DFT results

Mn3Sr4O10(0 1 0) surface (Cmce, no. 64) by r2SCAN+U → ionization energy 4.32 eV